First-principles data

Crystal  Symmetry  Theory  Elastic constant C11 [GPa]  Elastic constant C12 [GPa]  Elastic constant C13 [GPa]  Elastic constant C33 [GPa]  Elastic constant C44 [GPa]  Elastic constant C15 [GPa]
SrNiTeO6  P312  r²SCAN+U  241  98.8  62.1  135  45.7  -18.3